Calculated properties

- gas-phase reaction ZnCl(OtBu) → ZnCl(OH) + Me2C=CH2: transition-state theory on ωB97M-V//PBE0-D3(BJ) (remark: not checked against measurements) log10 of the first-order rate coefficient at the high-pressure limit, in s⁻¹, at 200 °C -13.4, log10 of the first-order rate coefficient at the high-pressure limit, in s⁻¹, at 300 °C -8.6, log10 of the first-order rate coefficient at the high-pressure limit, in s⁻¹, at 400 °C -5.3
- argutite (GeO2), substitutional Hf impurity at the Ge site, charge state q = 0: PBEsol (partly with r2SCAN force constants) + T-matrix (remark: not checked against measurements) phonon-scattering resonance frequency f_res 1.7 THz
- single Li atom on free-standing ML h-BN with an B-rich 5-7 tilt grain boundary (B-B bonds, misorientation 21.8°): HSE06+rVV10 on r2SCAN+rVV10 geometries (remark: not checked against measurements) through-sheet diffusion barrier from above, starting at the landing site 2.59 eV, through-sheet diffusion barrier from below, starting at the landing site 2.32 eV
- TMA on the clean RuAl(110) surface, molecularly adsorbed at 1.00 per nm²: r2SCAN+rVV10 work function change upon adsorption -0.47 eV
- Σ3 (11-1)/(-1-15) asymmetric tilt grain boundary about [1-10] in NiAl (CsCl structure): DFT-r2SCAN radius of the largest interstitial hole, to the nearest nucleus 2.03 Å
- gas-phase dissociation 4-MeC6H4NH2⁺ → C6H6N (SMILES Nc1cc[c]cc1) + CH3⁺, parent molecule: 4-methylaniline: ωB97M-V//ωB97X-D3(BJ) (remark: not checked against measurements) ΔE of dissociation at 0 K 6.93 eV
- ZrO2 (Pca2₁) doped with Ti at 6.25% of the cation sublattice, (111) film, -2% biaxial strain, Zr30Ti2O64 SQS cell, homogeneous polarization switching with polar and spacer layers interchanged: DFT-r2SCAN (remark: the same calculation in r2SCAN+rVV10 missed its lab check; real films switch at far lower fields) intrinsic coercive field from the maximum slope of the switching path, forward 7.2 MV/cm, E_c (intrinsic, max. path slope, backward) 7.1 MV/cm
- hydroxyl-covered (0001) face of alpha-Al2O3 with 15.3 bridged OH groups/nm², band of the rock of CH3 bonded to Si (mixed with the bend of OH bonded to two Al; the 2nd highest in wavenumber of 3 such; 2 modes per cell) at the reacting site after the step O-H* + SiMe3Cl → O-SiMe3* + HCl, 1.4 nm² per periodic cell: DFT-PBEsol (remark: not checked against measurements; the product may have lower forms; rough, from few k-points) infrared band strength per cell, summed over the two in-plane axes 200 km/mol
- methylated amorphous SiO2 (a model of SiOCH), with 2.8 Si-CH3 and 1.4 OH per nm², reaction O-[C4H12NSi]* + Ru(EtCp)(dmpd) → O-Ru(EtCp)* + [C4H12NSi]dmpd (Ru(EtCp)(dmpd) = (2,4-dimethylpentadienyl)(ethylcyclopentadienyl)ruthenium) at a full inhibitor layer of bis(dimethylamino)dimethylsilane (bound by SiMe2(NMe2)2 + H* → SiC4H12N* + C2H7N; 0.7 per nm²), 1.45 nm² cell: rev-vdW-DF2//r2SCAN+rVV10 (remark: not checked against measurements; one patch of a glass that a learned potential made; the slab may have a lower form) energy change of reaction from isolated reactants to adsorbed products 0.92 eV, reaction energy between isolated reactants and isolated products 2.77 eV
- gas-phase dissociative electron attachment e⁻ + Ru(dmbd)(CO) → Ru(dmbd)⁻ + CO, dmbd: 2,3-dimethylbutadiene: PBE0-D3(BJ)//ωB97X-D3(BJ) (remark: not checked against measurements) thermodynamic threshold energy at 0 K 2.06 eV
- a (101) superlattice of rutile TiO2 and GeO2, 1 and 1 cation planes in turn, stress-free, space group P21/c: r2SCAN+rVV10 (remark: not checked against measurements) effective CN of Ge atoms 6, maximum Ge displacement from the ideal position 0.00 Å, maximum O displacement from the ideal position 0.06 Å
- β-Si3N4(0001) with 6.0 NH2/nm² and 6.0 NH/nm², gain peak (mostly the scissor of NH2 bonded to Si) in the infrared difference spectrum (after less before, reacting groups only, field normal to the surface, 20 cm-1 line width) of the step N-H* + Hf(NMe2)4 → N-Hf(NMe2)3* + HNMe2, 1.5 nm² per periodic cell: r2SCAN+rVV10 (remark: such values missed their lab check in r2SCAN+rVV10; the product may have lower forms) harmonic frequency 1560 1/cm
- Al* on Mo(111): rev-vdW-DF2 shortest Al-Mo distance (adsorbate Al, surface Mo) 2.61 Å
- Ba-substituted m-phase Hf0.5Zr0.5O2 (P21/c) with a Ba cation fraction of 3.12% and a compensating O-vacancy fraction of 1.56%, in-plane lattice fixed to the polar phase's (001) plane at +1% biaxial strain, most stable orientation of this phase, one Zr16Hf15BaO63 special quasirandom structure: r2SCAN+rVV10 average effective coordination number of O 3.4, average bond distance of O to its bonded neighbors 2.141 Å
- porous organosilicate glass (SiCOH) with a CH3:Si ratio of 2:3 (Si27C18O45H54 model), one N2 molecule: r2SCAN+rVV10 (remark: not checked against measurements; the glass is a bond-switching model; in some cells a lower path may be missing, or the top is approximate, as no saddle converged, or what the saddle joins is unconfirmed) 5-cell median of the bottleneck energy on the easiest permeation path through the glass, relative to the permeant in vacuum -0.12 eV, permeation barrier including zero-point energy, from the gas phase to the top of the easiest path through the glass (median over 5 cells) -0.11 eV, 5-cell median of the bottleneck energy on the easiest diffusion path through the glass, relative to the most stable site 0.08 eV, ZPE-corrected E_a for diffusion (energy maximum on the lowest-barrier route through the amorphous solid, relative to the deepest site, median of 5 cells) 0.07 eV
- single Ni-for-Rh substitution 0.8 Å deep in Si-terminated RhSi(011) (MnP prototype), axes chosen so that b < a < c: RPBE on rescaled rev-vdW-DF2 geometries (remark: the same calculation in rev-vdW-DF2 missed its lab check on pure metals) substitutional incorporation energy of Ni from its ferromagnetic elemental solid, with the displaced Rh placed in solid Rh 0.55 eV, energy of segregation from the corresponding site 3.3 Å deep to this site (negative if favorable) -0.08 eV
- SiO2 on (11-20) 4H-SiC, C atom (bonded to 4 Si at 1.88 to 1.89 Å; 6.8 Å into the 4H-SiC from the interface) in a stack: DFT-HSE06 (remark: one small model of the interface) ground-state intrinsic atomic orbital (IAO) charge on the carbon atom -1.06 e
- H_i defect in amorphous In-Zn oxide, cation ratio In:Zn = 5:1, model 2 (174 atoms/cell): HSE06 + transition-state theory with r2SCAN prefactors (remark: a learned potential made the glass; the activation energy is too high, to judge by measurements) log D (base 10, D in cm²/s) for the +1 charge state at 100 °C -15.5, log D (base 10, D in cm²/s) for the +1 charge state at 200 °C -12.5, log D (base 10, D in cm²/s) for the +1 charge state at 300 °C -10.6, log D (base 10, D in cm²/s) for the +1 charge state at 400 °C -9.2
- bare (110) face of tungsten, reaction hexyne → C6H9* + H* (by C-H scission; hexyne = 3-hexyne), in-plane cell area 1.13 nm²: optB88-vdW//r2SCAN+rVV10 (remark: not checked against measurements) reaction energy with the products still adsorbed and the surface annealed, referenced to the separated reactants -4.35 eV
- *SiH3F → *SiH2F + *H on NbSi2(10-12) (Si-terminated): optB88-vdW//rev-vdW-DF2 (remark: not checked against measurements) energy of reaction with all species adsorbed separately -0.41 eV
- wurtzite-type CoO(0001) surface with a bridging OH coverage of 5.7 nm⁻² (model of the native oxide of Co), tetrakis(dimethylamido)hafnium adsorbed on a full inhibitor layer of acetic acid (bound by AcOH + OH* → C2H3O2* + H2O; 5.7 per nm²), less one molecule per cell,, in-plane cell area 1.40 nm²: optB88-vdW//r2SCAN+rVV10 (remark: not checked against measurements; this method nearly closes the oxide's gap) molecular adsorption energy, E(surface + molecule) − E(surface) − E(molecule) -1.06 eV
- gaseous Ni(NH2)2, name: diamidonickel: PBE0-D3(BJ)//ωB97X-D3(BJ) (remark: not checked against measurements; a ground state's spin is unsure) adiabatic ionisation potential (AIP) 8.20 eV
- Ru(dmpd)2 adsorbed on Ru(0001), dmpd: 2,4-dimethylpentadienyl: r2SCAN+rVV10//rev-vdW-DF2 (remark: the same calculation in rev-vdW-DF2 missed its lab check on binding energies) ΔG of adsorption at 200 °C and a pressure of 10 Pa, harmonic adsorbate model -0.23 eV, ΔG of adsorption at 300 °C and a pressure of 10 Pa, harmonic adsorbate model 0.06 eV, ΔG of adsorption at 400 °C and a pressure of 10 Pa, harmonic adsorbate model 0.34 eV
- wurtzite AlN with La on 8.33% of the cation sites, with the dopants filling whole columns along c, stress-free, Al44La4N48 cell, single domain: r2SCAN+rVV10 (remark: not checked against measurements) stiffness matrix element C11 344 GPa, stiffness matrix element C12 138 GPa, stiffness matrix element C13 97 GPa, stiffness matrix element C33 392 GPa, stiffness matrix element C44 97 GPa